r²SCAN gives an orthorhombic Rh3Ni(110) slab [Pmmm] (6.5 Å thick film) (remark: doubtful) a work function of 5.02 eV. r2SCAN+rVV10 predicts that a tetragonal V5Mo4Rh(101) slab [P4/mmm] (11.9 Å thick film) has a work function of 3.75 eV. PBEsol predicts that a tetragonal HfPt7(100) slab [I4/mmm] (3.9 Å thick film) has a work function of 5.39 eV. r2SCAN+SOC predicts that a cubic Rb2NbCl6(111) slab [Fm-3m] (17.2 Å thick film) has a work function of 3.97 eV. r²SCAN gives a tetragonal RhPd2Cu5(100) slab [I4/mmm] (5.7 Å thick film) a work function of 4.87 eV. PBEsol gives a trigonal IrNi2Sb6(11-20) slab [P-31m] (13.3 Å thick film) a work function of 4.66 eV. mTASK gives a hexagonal dimagnesium silicide(10-10) slab [P-62m] (6.1 Å thick film) a work function of 3.61 eV. r2SCAN+D3(BJ)-ATM gives the (111) surface of K2VBr6 [Fm-3m] (5.9 Å film) (remark: doubtful: the run may have ended in a false, metastable or unconverged electronic or spin state) a work function of 6.02 eV. PBEsol gives a monoclinic Rh2AsBi(010) slab [P21/c] (9.8 Å thick film) a work function of 4.50 eV. r²SCAN gives an orthorhombic ScMo5(010) slab [Cmmm] (9.6 Å thick film) a work function of 3.85 eV. r²SCAN gives a (001) slab of TaMoB (roughly 8 angstroms thick, using the ordered phase's crystallographic axes, outermost molybdenum atoms replaced by nickel) a work function of 4.47 eV. LDA predicts that a cubic MgV4S8(001) slab [F-43m] (9.7 Å thick film) has a work function of 5.54 eV. HSE06 predicts that an orthorhombic Zr6FeCo5(010) slab [Cmmm] (13.3 Å thick film) has a work function of 3.91 eV. r2SCAN+SOC gives a tetragonal PdPtGe(100) slab [I-4m2] (6.0 Å thick film) (remark: doubtful: the k-mesh, or the interpolation on it, may be too coarse) a work function of 4.74 eV. r²SCAN gives a tetragonal Ru2CoAl2(001) slab [I4/mmm] (14.0 Å thick film) a work function of 3.31 eV. r2SCAN+D3(BJ) predicts that a cubic MgScCu2(110) slab [Fm-3m] (4.5 Å thick film) has a work function of 3.67 eV. LDA predicts that a tetragonal platinum monoboride(100) slab [I4/mmm] (9.5 Å thick film) has a work function of 5.34 eV. MS-B86bl gives a cubic RhCoZnSn(110) slab [F-43m] (8.6 Å thick film) (remark: doubtful) a work function of 4.42 eV. LDA gives a hexagonal UCoSn(10-10) slab [P-62m] (12.0 Å thick film) a work function of 3.49 eV. v2-sregTM predicts that the (001) surface of Au2Al [I41/amd] (11.4 Å film) has a work function of 4.60 eV. HSE06 gives a monoclinic La4Bi2AsN2(010) slab [C2/m] (6.2 Å thick film) a work function of 2.69 eV. LDA gives the (010) surface of PdNi3 [C2/m] (7.7 Å film) a work function of 4.60 eV. PBEsol predicts that a rhombohedral ordered Ba0.5Ca0.5F(10-10) slab [R-3m] (5.0 Å thick film) (remark: doubtful) has a work function of 2.64 eV. HISS gives an orthorhombic Mg3Gd2Ni2(110) slab [Cmmm] (7.6 Å thick film) a work function of 3.31 eV. HSE06 predicts that the (100) surface of LaRhAsF [P4/nmm] (12.0 Å film) has a work function of 3.44 eV. r²SCAN predicts that a monoclinic AuHgS(001) slab [C2/m] (19.4 Å thick film) has a work function of 4.85 eV. LDA gives a hexagonal tungsten dinitride(11-20) slab [P6422] (9.7 Å thick film) a work function of 5.31 eV. HISS predicts that a tetragonal Y3Pd2(100) slab [P4/mbm] (3.8 Å thick film) has a work function of 3.10 eV. r²SCAN predicts that a (10-11) slab of vanadium diboride (thickness ≈ 8 Å, Ti substituted for the outermost V) has a work function of 4.36 eV. GAM gives a freestanding sheet of monoclinic MoReS4 [C2/m] (1-layer-thick film) a work function of 5.72 eV. LDA gives the (110) surface of Y4NbN5 [I4] (5.3 Å film) a work function of 1.48 eV. HSE06 predicts that a hexagonal MgCu6Zn6(10-11) slab [P6/mmm] (7.6 Å thick film) has a work function of 4.32 eV.